First-principles data

Formula; Space group; Method; Density of states at the Fermi energy [per eV per atom]
monoclinic Ir3NiCo4; #12; r2SCAN; 0.88
La5Sb4S; Immm; r²SCAN+rVV10; 0.28
monoclinic Zn6AuMg2; #12; r2SCAN; 0.22
orthorhombic NiPrGe3; #65; r2SCAN; 0.27
cubic Ra2TlSbO6; #225; r2SCAN; 0.016
rhombohedral Zn2IrMg4; #166; r2SCAN; 0.24
Hf4C2SbP; P-6m2; r2SCAN; 0.48
cubic Cu3Pd3B; #227; r2SCAN; 0.25